Calculated properties

Crystal	Space group	Theory	Result
Sc6GaS5	C2/m, No. 12	r2SCAN	imaginary dielectric function ε2 (interband only) at 3 eV 5.3; imaginary dielectric function ε2 (interband only) at 5 eV 5.4
Tl2WBr4Cl2	C2/m	r2SCAN+U+rVV10	electron effective mass at 4° from the a axis 0.98 m₀; electron effective mass along a direction 4° from the reciprocal axis c* 1.3 m₀
Eu2Ti2O7	Fd-3m	r2SCAN shifted to the HSE06 gap	n(0) 2.18; high-frequency dielectric constant ε∞ 4.74; 589 nm refractive index 2.25; Abbe number (νd) 20; E_onset (direct absorption, α = 1/μm) 3.34 eV; calculated absorption onset energy minus bandgap 0.20 eV
ZrNi9Zn2	P4/mmm, No. 123	r2SCAN	electronic DOS at the Fermi energy 0.60 per eV per atom